## Cu2Ga2O5Se2Sr3 in I4/mmm, no. 139, -0.5% [100] uniaxial strain
SevenNet-l3i5 (machine-learned potential) results
volume: 15.5 Å³ per atom

## barium hafnium zirconium arsenide Ba3HfZr2As6 in C2/m, no. 12
BEEF-vdW results
volume: 27.2 Å³ per atom